DFT results

| Formula | Symmetry | Case | Method | Result |
|---|---|---|---|---|
| LaPd2GeSb | P4/nmm | (110) surface, 4.5 Å film | PET-OMat-S (machine-learned potential) | E_surf 0.8 J/m^2 |
| monoclinic Mg-Pt-Ga compound Mg4Pt2Ga3 (001) | C2/m, #12 | film thickness 10.9 Å | LDA | vacuum work function 3.4 eV |